Calculated properties

When a neutral Ga-on-Sc antisite (site 1 of 2) in Y3Sc2GaN6 [P3m1] (36-atom cell) is calculated with PBEsol, the mean radial shift ⟨Δr⟩ of the defect's first neighbours (negative if inward) is -0.046 Å and the greatest distance moved by any host atom is 0.117 Å. When neutral Sb on the Te site (Sb_{Te}) (site 1 of 4) in BiSb3Se2Te4 [#8] (30-atom cell) is calculated with PBE+D3(BJ), the mean radial shift ⟨Δr⟩ of the defect's first neighbours (negative if inward) is -0.104 Å and the greatest distance moved by any host atom is 0.120 Å. When a neutral vacancy on the N sublattice (V_{N}) (site 1 of 6) in Al5GaN6 [#156] (48-atom cell) is calculated with PBEsol, the mean radial shift ⟨Δr⟩ of the defect's first neighbours (negative if inward) is -0.012 Å and the greatest distance moved by any host atom is 0.045 Å. We ran LDA on a neutral Nb vacancy (site 1 of 2) in NaLiNb2O6 [R3] (40-atom cell) and found that its mean radial shift ⟨Δr⟩ of the defect's first neighbours (negative if inward) is 0.225 Å and its greatest distance moved by any host atom is 0.881 Å. When a neutral Cd vacancy (site 1 of 5) in Cd5HgS6 [Cm] (24-atom cell) is calculated with PBEsol, the mean radial shift ⟨Δr⟩ of the defect's first neighbours (negative if inward) is -0.105 Å and the greatest distance moved by any host atom is 0.130 Å. We ran PBEsol on a neutral vacancy on the O sublattice (V_{O}) (site 4 of 4) in MgO6Zn5 [#146] (24-atom cell) and found that its mean radial shift ⟨Δr⟩ of the defect's first neighbours (negative if inward) is -0.141 Å and its greatest distance moved by any host atom is 0.200 Å. We ran r²SCAN on neutral Ru on the Al site (Ru_{Al}) in AlNbRu2 [#225] (32-atom cell) and found that its mean radial shift ⟨Δr⟩ of the defect's first neighbours (negative if inward) is 0.037 Å and its greatest distance moved by any host atom is 0.037 Å. When a neutral vacancy on the Zn sublattice (V_{Zn}) (site 3 of 4) in CdMgO6Zn4 [#156] (36-atom cell) is calculated with r²SCAN, the mean radial shift ⟨Δr⟩ of the defect's first neighbours (negative if inward) is 0.325 Å and the greatest distance moved by any host atom is 0.353 Å. We ran PBE on a neutral vacancy on the Y sublattice (V_{Y}) (site 1 of 2) in AlN6Sc2Y3 [#10] (24-atom cell) and found that its mean radial shift ⟨Δr⟩ of the defect's first neighbours (negative if inward) is 0.138 Å and its greatest distance moved by any host atom is 0.192 Å. When a neutral vacancy on the Os sublattice (V_{Os}) in A15 Nb3Os [#223] (32-atom cell) is calculated with PBE, the mean radial shift ⟨Δr⟩ of the defect's first neighbours (negative if inward) is 0.035 Å and the greatest distance moved by any host atom is 0.036 Å. When a neutral vacancy on the S sublattice (V_{S}) (site 1 of 2) in ordered GaTe0.375Se0.375S0.25 [#6] (32-atom cell) is calculated with PBE+D3(BJ), the mean radial shift ⟨Δr⟩ of the defect's first neighbours (negative if inward) is 0.359 Å and the greatest distance moved by any host atom is 0.773 Å. We ran PBEsol on a neutral vacancy on the Cl sublattice (V_{Cl}) (5-fold site) in Cl4MnNa2 [#55] (28-atom cell) and found that its mean radial shift ⟨Δr⟩ of the defect's first neighbours (negative if inward) is 0.257 Å and its greatest distance moved by any host atom is 0.272 Å. We ran PBE on a neutral C-on-Si antisite (site 2 of 6) in GeSi6C6Sn [Cm] (42-atom cell) and found that its mean radial shift ⟨Δr⟩ of the defect's first neighbours (negative if inward) is -0.171 Å and its greatest distance moved by any host atom is 0.745 Å. We ran r²SCAN on a neutral vacancy on the Cu sublattice (V_{Cu}) in Cu2Mg Laves phase (24-atom cell) and found that its mean radial shift ⟨Δr⟩ of the defect's first neighbours (negative if inward) is -0.043 Å and its greatest distance moved by any host atom is 0.043 Å. When a neutral vacancy on the O sublattice (V_{O}) (next to 3 Al and 1 Zn) in ordered Mg0.5Zn0.5Al2O4 [#216] (28-atom cell) is calculated with PBE, the mean radial shift ⟨Δr⟩ of the defect's first neighbours (negative if inward) is -0.090 Å and the greatest distance moved by any host atom is 0.481 Å. When a neutral vacancy on the Se sublattice (V_{Se}) (site 1 of 2) in 4H-Se2Sn [#186] (under -3% of biaxial strain in the (0001) plane, 24-atom cell) is calculated with PBE+D3(BJ), the mean radial shift ⟨Δr⟩ of the defect's first neighbours (negative if inward) is -0.007 Å and the greatest distance moved by any host atom is 0.551 Å. When a neutral Te-on-Sb antisite (site 2 of 3) in BiSb3SeTe5 [Cm] (30-atom cell) is calculated with PBE+D3(BJ), the mean radial shift ⟨Δr⟩ of the defect's first neighbours (negative if inward) is 0.024 Å and the greatest distance moved by any host atom is 0.152 Å. We ran r²SCAN on neutral N on the C site (N_{C}) (next to 3 Hf and 3 Ti) in ordered Hf1.5Ti0.5CN [#160] (32-atom cell) and found that its mean radial shift ⟨Δr⟩ of the defect's first neighbours (negative if inward) is 0.014 Å and its greatest distance moved by any host atom is 0.033 Å. When neutral In on the Al site (In_{Al}) in ordered In0.5Al0.5N [#156] (36-atom cell) is calculated with r²SCAN, the mean radial shift ⟨Δr⟩ of the defect's first neighbours (negative if inward) is 0.210 Å and the greatest distance moved by any host atom is 0.212 Å. We ran PBE on a neutral Mg-on-Mo antisite in Sr2MgMoO6 [I4/m] (40-atom cell) and found that its mean radial shift ⟨Δr⟩ of the defect's first neighbours (negative if inward) is 0.075 Å and its greatest distance moved by any host atom is 0.142 Å. We ran PBEsol on neutral Ga on the In site (Ga_{In}) (site 1 of 4) in ordered In0.8Ga0.2P0.6As0.4 [#8] (30-atom cell) and found that its mean radial shift ⟨Δr⟩ of the defect's first neighbours (negative if inward) is -0.140 Å and its greatest distance moved by any host atom is 0.143 Å. We ran PBEsol on a neutral Ir vacancy in TiIrSi [Pnma] (24-atom cell) and found that its mean radial shift ⟨Δr⟩ of the defect's first neighbours (negative if inward) is -0.172 Å and its greatest distance moved by any host atom is 0.178 Å. When a neutral O vacancy (site 1 of 7) in Mg2Zn5O7 [R3m] (42-atom cell) is calculated with r²SCAN, the mean radial shift ⟨Δr⟩ of the defect's first neighbours (negative if inward) is -0.075 Å and the greatest distance moved by any host atom is 0.295 Å. When a neutral vacancy on the Ge sublattice (V_{Ge}) (site 2 of 6) in Ge6Si5Sn [#156] (48-atom cell) is calculated with r²SCAN (remark: doubtful: a label or description may not fit the structure that was computed), the mean radial shift ⟨Δr⟩ of the defect's first neighbours (negative if inward) is -0.613 Å. We ran rev-vdW-DF2 on neutral Mo on the Se site (Mo_{Se}) (next to 3 Mo) in MoS3SeTi [#156] (36-atom cell) and found that its mean radial shift ⟨Δr⟩ of the defect's first neighbours (negative if inward) is -0.234 Å and its greatest distance moved by any host atom is 0.325 Å. We ran PBE on a neutral vacancy on the C sublattice (V_{C}) (next to 2 Ti and 4 Zr) in ordered Zr0.5Ti0.5C [#123] (32-atom cell) and found that its mean radial shift ⟨Δr⟩ of the defect's first neighbours (negative if inward) is 0.071 Å and its greatest distance moved by any host atom is 0.135 Å. When a neutral vacancy on the La sublattice (V_{La}) in Ca3La3Pb2 [#166] (32-atom cell) is calculated with r²SCAN, the mean radial shift ⟨Δr⟩ of the defect's first neighbours (negative if inward) is -0.166 Å and the greatest distance moved by any host atom is 0.391 Å. We ran rev-vdW-DF2 on a neutral vacancy on the S sublattice (V_{S}) in SSe3TaW [#156] (24-atom cell) and found that its mean radial shift ⟨Δr⟩ of the defect's first neighbours (negative if inward) is 0.200 Å and its greatest distance moved by any host atom is 0.365 Å. We ran PBE on a neutral Zn vacancy in ZnCd3O4 [P-43m] (32-atom cell) and found that its mean radial shift ⟨Δr⟩ of the defect's first neighbours (negative if inward) is 0.492 Å and its greatest distance moved by any host atom is 0.492 Å. When neutral Bi on the vanadium site (Bi_{V}) in BiBr2P2V [#6] (24-atom cell) is calculated with PBE+D3(BJ), the mean radial shift ⟨Δr⟩ of the defect's first neighbours (negative if inward) is 0.512 Å and the greatest distance moved by any host atom is 0.577 Å. We ran PBEsol on neutral Te on the Pt site (Te_{Pt}) in PtSeTe [#156] (27-atom cell) and found that its mean radial shift ⟨Δr⟩ of the defect's first neighbours (negative if inward) is 0.233 Å and its greatest distance moved by any host atom is 0.488 Å. We ran PBEsol on a neutral Ga-on-Sb antisite (next to 2 Al and 2 Ga) in InGa2AlSb4 [Pmm2] (under -1.6% of biaxial strain in the (001) plane ({001} on the underlying tetragonal axes), 32-atom cell) and found that its mean radial shift ⟨Δr⟩ of the defect's first neighbours (negative if inward) is -0.166 Å and its greatest distance moved by any host atom is 0.192 Å.